Computed values

| Compound | Symmetry | System | Method | Remark | Result |
|---|---|---|---|---|---|
| rhombohedral ScHfP₂ | R3̄m | (101̄0) surface, 4.2 Å thin film | r2SCAN | - | DOS within ~0.2 eV of EF 0.471 states/eV per atom |
| W₂C | - | (112̄0)-cut slab, ca. 10 Å thick, outermost tungsten exchanged for molybdenum | PBEsol | - | DOS within ~0.2 eV of EF 0.633 states/eV per atom |
| hexagonal Mg₃Y₃Pt₂Al | P6̄2m | - | HSE06 | - | DOS within ~0.2 eV of EF 0.579 states/eV per atom |
| rhombohedral Hf₂NbMoC₄ | R3m | (112̄0) surface, 6.4 Å thin film | r2SCAN+D3(BJ)+SOC | - | DOS within ~0.2 eV of EF 0.409 states/eV per atom |
| rhombohedral Ti₃WRu₄ | R3̄m | - | HSE06 | - | DOS within ~0.2 eV of EF 0.561 states/eV per atom |
| Mg2NiGa3 | - | (010) film, about 8 Å thick (on the ordered crystal's own axes), with Li for the outermost Mg | vdW-DF2 | doubtful | DOS within ~0.2 eV of EF 0.415 states/eV per atom |
| tetragonal Pt₈In | I4/mmm | (100) surface, 4.2 Å thin film | HSE06 | - | DOS within ~0.2 eV of EF 0.899 states/eV per atom |
| monoclinic Y₆SbTe₃S₂ | C2/m | (010) surface, 18.5 Å thin film | vdW-DF3-opt2 | - | DOS within ~0.2 eV of EF 0.567 states/eV per atom |
| Sn | - | (110)-cut slab, ca. 8 Å thick, outermost tin exchanged for silicon | HSE06 | doubtful | DOS within ~0.2 eV of EF 0.391 states/eV per atom |
| Mn2GeSe4 | I-42m | - | LDA | not the ground state | DOS within ~0.2 eV of EF 0.200 states/eV per atom; electron spin polarization in an energy window around EF 62.35 %; maximum spin magnetic moment on a single atom 4.153 Bohr magnetons |
| monoclinic NiNb₂S₆ | C2/m | - | HSE06 | - | DOS within ~0.2 eV of EF 0.083 states/eV per atom |
| tetragonal Ta₄Nb₅Rh | P4/mmm | - | HSE06 | - | DOS within ~0.2 eV of EF 0.917 states/eV per atom |
| tetragonal LaPd₄In₂ | I4/mmm | (101) surface, 8.7 Å thin film | PBEsol | - | DOS within ~0.2 eV of EF 0.495 states/eV per atom |
| tetragonal Ti₅WMn₄ | P4/mmm | (110) surface, 6.3 Å thin film | r2SCAN | doubtful | DOS within ~0.2 eV of EF 0.975 states/eV per atom; electron spin polarization in an energy window around EF -19.81 %; maximum spin magnetic moment on a single atom 3.255 Bohr magnetons |
| orthorhombic MnCoGe | - | (010) surface, 3.7 Å thin film | HSEsol | - | DOS within ~0.2 eV of EF 0.245 states/eV per atom; electron spin polarization in an energy window around EF 39.51 %; maximum spin magnetic moment on a single atom 4.103 Bohr magnetons |
| orthorhombic WSi₂C₃ | Imm2 | (100) surface, 4.6 Å thin film | optB88-vdW | - | DOS within ~0.2 eV of EF 0.200 states/eV per atom |
| LaPdAuSn2 | P4/nmm | (100) surface, 6.9 Å film | PBEsol | - | DOS within ~0.2 eV of EF 0.807 states/eV per atom |
| CaAg₂In | - | (101̄0)-cut slab, ca. 8 Å thick, in the ordered crystal's own setting, outermost Ag sites occupied by Cu | r2SCAN | - | DOS within ~0.2 eV of EF 0.472 states/eV per atom |
| Mo₂GaC MAX phase | - | - | PBEsol | - | DOS within ~0.2 eV of EF 0.558 states/eV per atom |
| Sc2Hf2Co3 | R-3m | - | WC | - | DOS within ~0.2 eV of EF 0.573 states/eV per atom |
| tetragonal TiCo₂Al₃ | P4/mmm | - | r2SCAN | - | DOS within ~0.2 eV of EF 0.479 states/eV per atom |
| orthorhombic Ru₂CuAl₃ | Cmmm | (010) surface, 18.7 Å thin film | HSE06 | - | DOS within ~0.2 eV of EF 0.252 states/eV per atom |
| tetragonal CoPtNi₂ | I4/mmm | (100) surface, 7.2 Å thin film | r2SCAN | - | DOS within ~0.2 eV of EF 1.085 states/eV per atom; electron spin polarization in an energy window around EF -72.42 %; maximum spin magnetic moment on a single atom 2.109 Bohr magnetons |
| orthorhombic Pt₄Pd₃ | Immm | - | v2-sregTM | - | DOS within ~0.2 eV of EF 1.907 states/eV per atom |
| tetragonal Sc₃BiTe₂ | I4/mmm | (110) surface, 11.7 Å thin film | r2SCAN | - | DOS within ~0.2 eV of EF 0.654 states/eV per atom |
| In₆GaBi₂ | - | (001)-cut slab, thickness ≈ 8 Å, indices referred to the ordered cell | HSE06 | - | DOS within ~0.2 eV of EF 0.409 states/eV per atom |
| monoclinic MgLa₂Pt₂Al₃ | Cm | (010) surface, 6.5 Å thin film | PBEsol | - | DOS within ~0.2 eV of EF 0.737 states/eV per atom |
| tetragonal Mg₂ScZn | I4/mmm | (100) surface, 9.0 Å thin film | r2SCAN+D3(BJ) | - | DOS within ~0.2 eV of EF 0.595 states/eV per atom |
| Mg2RuIn | P63/mmc | (0001) surface, 4.2 Å film | rev-vdW-DF2 | doubtful | DOS within ~0.2 eV of EF 0.775 states/eV per atom |
| Sc2Rh4ZnSn | R-3m | (10-10) surface, 3.8 Å film | vdW-DF | - | DOS within ~0.2 eV of EF 0.439 states/eV per atom |
| triclinic HfZr₃Nb | P1̄ | (010) surface, 14.0 Å thin film | r2SCAN+SOC | - | DOS within ~0.2 eV of EF 1.229 states/eV per atom |
| orthorhombic Sc₂Pt₂Ga | Immm | (100) surface, 8.5 Å thin film | HSE06 | - | DOS within ~0.2 eV of EF 0.534 states/eV per atom |